First-principles data

Formula & Symmetry & Case & Functional & Remark & Result & observed \\
\hline
Mn4Pt2CuAg & C222, No. 21 & (001) biaxial strain, ε = +3% & DFT (PBEsol) & - & atomic volume 14.2 Å³ per atom & - \\
Pt3Pd2In & Fddd, No. 70 & (001) biaxial strain, ε = -2% & DFT (r2SCAN) & - & D(E) averaged from about 0.4 eV below to about 0.4 eV above EF 0.803 states/eV per atom; mean biaxial stress (tension positive) -5.158 GPa & - \\
Ni4Pt5Cu & P4/mmm, No. 123 & - & DFT (PBEsol) & - & magnetic moment per atom 0.44 μB per atom & - \\
TaNb4W5 & P4/mmm, No. 123 & - & optPBE-vdW & - & atomic volume 17.1 Å³ per atom & - \\
Mn5Si3-type Nb5Si3 & - & - & hybrid DFT (HSE06) & - & theoretical electronic band gap 0.00 eV & Nb5Si3 (I4/mcm): band gap = 0 eV (metallic, no gap) \\
MoWO6 & P4mm, No. 99 & -0.8% strain applied along the [110] axis & HSE06@PBE & - & theoretical lowest direct band-gap energy E_dir 1.617 eV & - \\
WRu4Ag3 & I4/mmm & - & DFT (PBEsol) & - & K0 224 GPa & - \\
MoNi2Ga & P4/mmm, No. 123 & - & DFT-LDA & - & heat of formation -0.25 eV per atom & - \\
Ti & R-3m, No. 166 & -0.8% strain applied along the [1-100] axis & DFT (r2SCAN) & - & D(E) averaged from about 0.2 eV below to about 0.2 eV above EF 1.081 states/eV per atom; mean Fermi velocity ⟨vF⟩ 2.944 10⁵ m/s; E(ε) − E(0) 0.621 meV/atom; σ_uniaxial (tensile > 0) -1.105 GPa & - \\
CaPdBN & P4/nmm, No. 129 & (110) biaxial strain, ε = +2% & SevenNet-l3i5 (machine-learned potential) & - & atomic volume 14.2 Å³ per atom & - \\
Li2HgSiS2Se2 & Fmm2, No. 42 & - & B1WC & - & theoretical lowest direct band-gap energy E_dir 2.599 eV & - \\
C12H10Cl2HgN2O4 & P-1, No. 2 & - & HSE06+D3 & doubtful & direction-averaged hole mass mh (harmonic mean) 2.649 m0 & - \\